Computed values

amorphous InGaZnO4, O atom (bonded to 1 Ga and 3 Zn; 2.91 Å from the defect) at interstitial H (charge -1; as a hydroxyl; nearest metals Zn at 2.2 Å, Ga at 2.2 Å, Ga at 2.6 Å, Zn at 2.8 Å and In at 3.1 Å) by LAK on r2SCAN geometries (remark: such values missed their lab check; a learned potential made the glass; metals trap two of the electrons, and in HSE06 such forms are almost never as stable as charge +1; includes a lasting rearrangement of the glass) => ¹⁷O C_Q -1.80 MHz